DFT results

BiSbS2F2 in Pmn21 by LDA (remark: doubtful: it includes the strain energy of another functional's geometry) -> enthalpy of formation -1.4 eV/atom
Pd3ZrSi2 in P6/mmm by HISS -> frequency of the lowest Γ-point optical mode (negative values denote imaginary frequencies) -71.35 cm^-1
Cs2TlGaCl6 in Fm-3m by GW (G₀W₀@r²SCAN) -> calculated energy band gap 4.7 eV
Mo2VNb in Imm2 by PET-OMAD-S (machine-learned potential) -> enthalpy of formation -0.1 eV/atom
W3Ta in Immm by HSE06 -> transverse wave speed cT in a polycrystalline solid 2.658 km s⁻¹, θD from elastic constants 349.3 K
FeBiB2O6 in R-3, on the lattice of YFeB2O6 by r2SCAN (remark: without LO-TO splitting) -> highest Γ-point phonon frequency 1275 cm^-1
ordered YTe0.5Se0.5 in P4mm, on the lattice of In2TeSe by r2SCAN -> basal-plane ρλ 16.27 10⁻¹⁶ Ω m², c-axis resistivity–mean free path product 32.48 10⁻¹⁶ Ω m²
Zn6Se2Te3S in C2 by r2SCAN (remark: without LO-TO splitting) -> highest Γ-point phonon frequency 211 cm^-1
MoZrC2 in R3m by r²SCAN+SOC -> electronic DOS in a window of about ±0.2 eV centered on the Fermi energy 0.068 states/eV per atom
Lu2SiSe in P4/mmm by LDA -> enthalpy of formation -1.3 eV/atom
AlTl2H5 in P4/mmm by LDA -> electron band mass 0.21 m0
AlGa2In3Sb6 in C222 by PET-OMAD-S (machine-learned potential) -> frequency of the lowest Γ-point optical mode (negative values denote imaginary frequencies) 44.43 cm^-1, lattice thermal conductivity at 300 K, averaged over x, y and z 9.118 W/m·K, mean phonon thermal conductivity κph at 300 K, excluding phonon-isotope scattering 9.169 W/m·K
ordered Mg0.75Cd0.25O in R-3m, on the lattice of Mg3ZnO4 by HSE06 -> calculated energy band gap 4.4 eV
PtB2 in Pmmn by rSCAN -> enthalpy of formation 0.2 eV/atom
HgMn2Mg3Se6 in P3m1, on the lattice of Mg3Mn2HgS6 by HSE06 (remark: without LO-TO splitting) -> highest Γ-point phonon frequency 367 cm^-1
WSTe in R3m, -1% biaxial strain in the (0001) plane by r²SCAN+D3(BJ) -> atomic volume 21 Å3/atom
InWTi2 in P4/mmm by HISS -> frequency of the lowest Γ-point optical mode (negative values denote imaginary frequencies) 122.6 cm^-1
Ag2NaPoF in P4/mmm by WC -> electronic DOS in a window of about ±0.4 eV centered on the Fermi energy 0.147 states/eV per atom
Sc2B2O4SeS in Cm by r2SCAN -> mean first-shell distance ⟨R⟩ for the Sc site 2.471 angstrom
AlGaNSb in Cc by GW (G₀W₀@HSE06) -> calculated energy band gap 1.4 eV
ZnPb6Te7 in I4/mmm by MACE-MPA-0 (machine-learned potential) -> enthalpy of formation -0.4 eV/atom
Hg2SSe in P-4m2 by PBEsol -> enthalpy of formation -0.2 eV/atom
HgCd2Mg2Te5 in R3m, at 4.5 GPa by PET-MAD-S 1.6 (machine-learned potential) (remark: without LO-TO splitting) -> highest Γ-point phonon frequency 314 cm^-1
BiRhS in P213 by PBEsol -> enthalpy of formation -0.5 eV/atom